DFT results

Calculations on the cobalt nickel germanide CoNiGe2 (P21/m) with HSE06 yield a formation enthalpy of -0.02 eV atom⁻¹.
With rev-vdW-DF2, we obtain for VWIn intermetallic (P3m1) a formation enthalpy of 0.29 eV atom⁻¹.
With PBEsol, we obtain for AuO3Se (P21/m) (remark: doubtful) a formation enthalpy of -0.28 eV atom⁻¹.
With MS-B86bl, we obtain for Au7Al intermetallic (P-1) (remark: doubtful: it includes the strain energy of another functional's geometry) a formation enthalpy of -0.14 eV atom⁻¹.